Q: What does r2SCAN give for tetragonal Nb5Mo4Al (P4/mmm, tetragonal)?
A: The mean Bader atomic volume of niobium is 15.7 Å^3, the mean Bader atomic volume of molybdenum is 18.5 Å^3 and the mean Bader atomic volume of aluminum is 14.5 Å^3.

Q: What does r²SCAN+rVV10 give for monoclinic C8H14Cl2Cu2N4S2 (P21/c, monoclinic)?
A: The mean Bader atomic volume of copper is 13.6 Å^3, the mean Bader atomic volume of carbon is 9.7 Å^3, the mean Bader atomic volume of nitrogen is 14.9 Å^3, the mean Bader atomic volume of hydrogen is 5.2 Å^3, the mean Bader atomic volume of sulfur is 27.1 Å^3 and the mean Bader atomic volume of chlorine is 31.5 Å^3.

Q: What does r2SCAN give for monoclinic Rb4AuSb (C2/c, monoclinic)?
A: The mean Bader atomic volume of rubidium is 34.7 Å^3, the mean Bader atomic volume of gold is 43.6 Å^3 and the mean Bader atomic volume of antimony is 83.4 Å^3.

Task: estimate the r²SCAN+rVV10 result for monoclinic CuMg2InSe4 (Cm, monoclinic).
Answer: mean Bader atomic volume of copper 15.9 Å^3, mean Bader atomic volume of magnesium 6.7 Å^3, mean Bader atomic volume of indium 21.0 Å^3 and mean Bader atomic volume of selenium 37.7 Å^3

Task: estimate the r2SCAN result for CdV2O6 (Pbcn).
Answer: mean Bader atomic volume of cadmium 13.5 Å^3, mean Bader atomic volume of vanadium 6.5 Å^3 and mean Bader atomic volume of oxygen 12.2 Å^3

Q: What does r2SCAN give for tetragonal Li2Hg2In (P4/mbm, tetragonal)?
A: The mean Bader atomic volume of lithium is 3.8 Å^3, the mean Bader atomic volume of mercury is 32.1 Å^3 and the mean Bader atomic volume of indium is 28.3 Å^3.

Q: What does r2SCAN give for triclinic Am3SbO7 (P-1, triclinic)?
A: The mean Bader atomic volume of americium is 17.7 Å^3, the mean Bader atomic volume of antimony is 9.4 Å^3 and the mean Bader atomic volume of oxygen is 13.5 Å^3.

Q: What does r²SCAN+rVV10 give for rhombohedral K4ZnP2 (R-3m, rhombohedral)?
A: The mean Bader atomic volume of potassium is 25.4 Å^3, the mean Bader atomic volume of zinc is 27.6 Å^3 and the mean Bader atomic volume of phosphorus is 50.0 Å^3.

Q: What does r2SCAN give for Ba3Cu3Zn8 (Immm)?
A: The mean Bader atomic volume of barium is 28.8 Å^3, the mean Bader atomic volume of copper is 19.6 Å^3 and the mean Bader atomic volume of zinc is 20.2 Å^3.

Q: What does r2SCAN give for RhAg2Zn3 (Cmmm)?
A: The mean Bader atomic volume of rhodium is 17.1 Å^3, the mean Bader atomic volume of silver is 17.3 Å^3 and the mean Bader atomic volume of zinc is 12.3 Å^3.

Q: What does r2SCAN give for tetragonal CeThSn6 (P4/mmm, tetragonal)?
A: The mean Bader atomic volume of cerium is 21.9 Å^3, the mean Bader atomic volume of thorium is 24.3 Å^3 and the mean Bader atomic volume of tin is 27.8 Å^3.

Task: estimate the r2SCAN result for CrNb4S8 (P63/mmc).
Answer: mean Bader atomic volume of chromium 9.8 Å^3, mean Bader atomic volume of niobium 13.1 Å^3 and mean Bader atomic volume of sulfur 21.5 Å^3